Simulation summary

PdCo2Cs2Se4 in Fmmm, #69; r²SCAN+rVV10; E above hull 59 meV atom⁻¹; E_coh per atom 3.70 eV per atom; calculated density 5.54 g/cm³
Ga3Au4Ca2Ge in P-4m2, #115; DFT-r2SCAN; ρλ along the worst axis 61.2 ×10⁻¹⁶ Ω m²
HfPaNa2Se4 in P2/m, #10; DFT-r2SCAN; total magnetic moment per atom 0.0 μB/atom
PbSrCs2Cl6 in Fm-3m, #225; DFT-HSE06; calculated band gap 5.3 eV